[rev-vdW-DF2] SiCH2CHCH2* on Co/Si-terminated CoSi2(110): shortest interfacial C–Co bond, adsorbate C to surface Co = 2.20 Å, shortest interfacial Si–Co bond, adsorbate Si to surface Co = 2.52 Å, minimum Si-Si bond length between adsorbate and surface = 2.58 Å, r_max(C–H), adsorbate-internal bonds = 1.10 Å, d_max(C-C) within the adsorbate = 1.51 Å, internal C-Si bond length of the adsorbate = 1.91 Å
[rev-vdW-DF2] CH3NCH2 adsorbed on Co/Si-terminated CoSi(100): shortest interfacial C–Co bond, adsorbate C to surface Co = 2.00 Å, shortest interfacial N–Si bond, adsorbate N to surface Si = 1.89 Å, shortest interfacial N–Co bond, adsorbate N to surface Co = 2.02 Å, r_max(C–H), adsorbate-internal bonds = 1.10 Å, r_max(C–N), adsorbate-internal bonds = 1.47 Å
[r2SCAN+rVV10] CO on unpassivated, bare Co(0001), adsorbed as the whole molecule, 1.19 per square nanometre: closest bonding distance of adsorbate C to surface Co = 1.96 Å, largest adsorption-induced change in C-O bond length = 0.052 Å
[rev-vdW-DF2] CHCHCC* on Al/Co-terminated CoAl(110): shortest interfacial C–Co bond, adsorbate C to surface Co = 1.85 Å, shortest interfacial C–Al bond, adsorbate C to surface Al = 2.19 Å, d_max(C-C) within the adsorbate = 1.41 Å, internal C-H bond length of the adsorbate = 1.10 Å